Computed values

Formula, Space group, Method, Vibrational Helmholtz free energy at 50 K [meV per atom], Vibrational Helmholtz free energy at 100 K [meV per atom], Vibrational Helmholtz free energy at 200 K [meV per atom], Vibrational Helmholtz free energy at 298 K [meV per atom], Vibrational Helmholtz free energy at 600 K [meV per atom], Vibrational Helmholtz free energy at 1000 K [meV per atom]
Ag2CuSbS4, "I-42m, no. 121", r2SCAN, 29, 23, -1, -35, -183, -439